Calculated properties

crystal; space group; system; functional; remark; result
W(110) (clean); -; "band of the C-H stretch of CH bonded to two C and W (mixed with the C-H stretch of CH bonded to two C and two W; the 3rd highest in wavenumber of 3 such; one mode per cell) at the reacting site after the step aniline → NHPh* + H* (aniline dissociates at a bond to H), 1.1 nm² surface cell"; rev-vdW-DF2; "such values missed their lab check in r2SCAN+rVV10; the product may have lower forms"; harmonic frequency 2978 1/cm
beta-silicon nitride; -; point defect Ag(i), charge -2, spin 1/2, about Cs symmetry, nucleus: N with 3 Si at 1.69 to 1.83 Å, 1.83 Å from the atom with the most spin, mean of 2 alike; DD-PBE0 on HSE06 geometries; this charge is never the stable one; "¹⁴N isotropic hyperfine coupling constant 8.93 MHz; ¹⁴N anisotropic hyperfine constant b (A∥ = a + 2b) 1.24 MHz; ¹⁴N NQCC -2.00 MHz; spin-up minus spin-down electron count in the atom's Voronoi cell 0.030 electrons"
tetragonal SrTiO3; I4/mcm; Hg on Ti's site, net spin 0 μB at charge 0 and 1 μB at charge -1, in a metastable form at charge 0; r²SCAN; "one charge is never the lowest (negative U); depends on the cell's size; may include a distortion of the host itself; such energies were too low in their lab check"; "Eem for electron capture at q = 0 (vertical, if radiative) 0.75 eV; vertical hole photoionization energy of the defect in charge state 0 1.55 eV"
ordered Hf0.5Zr0.5O2; Pc; point defect Cr(Hf), polar orthorhombic phase, Hf and Zr in alternate (001) planes, charge -1, spin 3/2, about C1 symmetry, nucleus: Hf with 7 O at 2.04 to 2.26 Å, 3.43 Å from the atom with the most spin; PBEsol on HSE06 geometries; "hardly checked against measurements for such a metal; the isotropic part lacks core polarization"; "¹⁷⁷Hf Fermi contact hyperfine interaction 2.39 MHz; axial part (A∥ − A_iso)/2 of the ¹⁷⁷Hf hyperfine tensor 0.20 MHz"
zinc-blende GaP; F-43m; interstitial H, net spin 1 μB at charge 0 and 0 μB at charge -1, in a metastable form at charge -1; DD-r2SCAN; "one charge is never the lowest (negative U); such values missed their lab check"; "Eem for electron capture at q = 0 (vertical, if radiative) 0.43 eV; vertical electron photoionization energy of the defect in charge state -1 0.95 eV; vertical emission energy for radiative hole capture at charge state -1 1.41 eV; vertical hole photoionization energy of the defect in charge state 0 1.92 eV"
AbBcBbA BcCaCcB-stacked bilayer MoSi2N4 with parallel layer orientation; -; under -2% biaxial strain, stacking listed bottom to top, anions in uppercase; optB86b-vdW; not checked against measurements; "VB edge position relative to E_vac on the upper side -5.681 eV; CBM energy referenced to the top-surface vacuum level -3.556 eV"
polar orthorhombic (Pca21) HfO2 with N on 3.12% of the anion sites and compensating vacancies on 1.56% of the O sites; -; (111) film at -2% biaxial strain, Hf32O61N2 cell, lowest unconstrained path found for polarization reversal in 32 formula units; HSE06 on r2SCAN+rVV10 geometries; -; calculated band-gap energy (at the transition state) 4.72 eV
aqueous cleavage of the Si-O bond of Si(OH)3-OB(OH)2 (a cluster model of borosilicate glass) by HO2⁻ (keeping its O-O bond); -; with 3 extra explicit water molecules and 1 M etchant, via an associative route; LC-ωPBE-D3(BJ)/SMD//B3LYP-D4; "this method missed its lab check; the change with temperature is unreliable"; log10 of the Eyring rate constant per bond (s⁻¹) at 80 °C and 1 M etchant 4.4
Ba-Nb co-doped m-Hf0.5Zr0.5O2 (P21/c), 6.25 cat% Ba and 12.5 cat% Nb; -; cell and ions relaxed to zero stress, single Hf13Zr13Nb4Ba2O64 SQS cell; HSE06 on r2SCAN+rVV10 geometries; "not checked against measurements; the monoclinic phase is strongly distorted"; "HOMO offset relative to the polar orthorhombic Pca2_1 phase, with levels aligned at the anions -0.22 eV; CBM relative to the polar Pca21 phase's CBM, anion-aligned 0.16 eV"
reaction Co(acac)2(g) + 8 O2(g) → Co(s) + 10 CO2(g) + 7 H2(g); -; acac: acetylacetonate; r2SCAN+rVV10//rev-vdW-DF2; this method missed its lab check, putting depositions too far uphill; "ΔEel for the reaction -28.87 eV; ΔG at 200 °C with each gas at 1 bar -34.56 eV; ΔG at 300 °C with each gas at 1 bar -35.51 eV; ΔG at 400 °C with each gas at 1 bar -36.47 eV"
monoclinic zirconia; -; point defect N(i), overall spin moment 0 μB when the defect charge is -1, 1 μB when it is -2; HISS; "a lower electronic state was found; one charge is never the lowest (negative U); one vibration describes it poorly; such values missed their lab check"; "Huang–Rhys factor in charge state -1, starting from the geometry of charge state -2 77; effective mode energy in charge state -1, one-dimensional -1/-2 configuration coordinate 45 meV; effective mode energy in charge state -2, one-dimensional -1/-2 configuration coordinate 34 meV"
(2×1)-reconstructed Si0.5Ge0.5(100) surface with each dimer atom terminated by one fluorine atom; -; etch step (*Ge)(*Si)(*SiF)GeF + HF(g) → (*Ge)(*Si)GeF2 + *SiHF (HF breaking the Ge-Si dimer bond), initial Ge coordination: F 1.75, Si 2.40, Si 2.47, Ge 2.44 Å, 2.47 Å bond broken, cell area 1.22 nm²; r2SCAN+rVV10; one random arrangement of the alloy; "new Ge-F bond length in the product 1.74 Å; new Si-H bond length in the product 1.48 Å"